Simulation summary

We ran DFT-r2SCAN on Ba3Pd20O40 (Cm) and found that its net spin moment is 0.10 μ_B/atom.